Calculated properties

Q: What does DFT (r2SCAN) give for the Ni3AuSi6(10-11) surface [R-3m] (Si termination above Ni and Si)?
A: The vacuum work function is 4.93 eV.

Q: What does DFT (r2SCAN) give for the YPt3B(101) surface [P4mm] (YPt termination above B)?
A: The vacuum work function is 3.24 eV.